HSE06 predicts that the B-B pair (B_{C}–B_{C}) in diamond (carbon) (charge -1, spin 1/2, about D3d symmetry, nucleus: C with 4 C at 1.53 to 1.55 Å, 2.44 Å from the atom with the most spin, mean of 6 alike) has a principal ¹³C hyperfine value (smallest in size) of 14.9 MHz, a principal ¹³C hyperfine value (middle in size) of 15.0 MHz, a principal ¹³C hyperfine value (largest in size) of 26.6 MHz and a core-polarization part of the isotropic ¹³C hyperfine coupling of -3.71 MHz.
HSE06 predicts that a H interstitial complexed with a vanadium substitutional on Si in 4H-carborundum (No. 186) (4H polytype, charge 0, spin 1, on the quasi-cubic site of Si, about Cs symmetry, nucleus: C with 3 Si at 1.84 to 1.85 Å and 1 V at 2.00 Å, 2.0 Å from the atom with the most spin) has a principal ¹³C hyperfine value (smallest in size) of -8.19 MHz, a principal ¹³C hyperfine value (middle in size) of -11.5 MHz, a principal ¹³C hyperfine value (largest in size) of -13.1 MHz and a core-polarization part of the isotropic ¹³C hyperfine coupling of 1.15 MHz.